Simulation summary

- Mg2ZrI6 (P3m1): r2SCAN+rVV10 D_calc 5.06 g/cm^3, E_hull (compound itself excluded from the hull) 39 meV atom⁻¹, E_coh 3.16 eV atom⁻¹